clean Ru(0001) vs. a-Si$_{3}$N$_{4}$ bearing 4.3 NH$_{2}$/nm² and 4.3 NH/nm², initial uptake of bis(2,4-dimethylpentadienyl)ruthenium after the inhibitor bis(dimethylamino)dimethylsilane (100 Pa; a full layer wherever it stays), under 10 Pa of precursor | transition-state theory on rev-vdW-DF2//r2SCAN+rVV10 (no better than guessing on published processes) (remark: this method missed its lab check on sticking probabilities; first steps on ideal surfaces, not a film's selectivity; one patch of a glass that a learned potential made; the slab has a lower form; this approach missed its lab check on selectivity; uptake on Ru(0001) may be too high) | base-10 logarithm of the uptake rate on Ru(0001) relative to Si$_{3}$N$_{4}$ at 150 °C -9.3 | base-10 logarithm of the uptake rate on Ru(0001) relative to Si$_{3}$N$_{4}$ at 250 °C -9.1 | base-10 logarithm of the uptake rate on Ru(0001) relative to Si$_{3}$N$_{4}$ at 350 °C -8.1